Simulation summary

[PBEsol] wurtzite AlP: lattice constant a = 3.859 Å, lattice constant c = 6.337 Å, density = 2.355 g/cm³, mean distance to the nearest neighbour = 2.365 Å, shortest distance from P to its first shell of neighbours = 2.365 Å, longest distance from P to its first shell of neighbours = 2.375 Å; vs experiment: AlP (cubic, F-43m): density = 2.4 g/cm³ (300 K)